compound  symmetry  method  calculated electronic band gap [eV]
Na2CuFeF6  Fm-3m  r2SCAN+U  0.52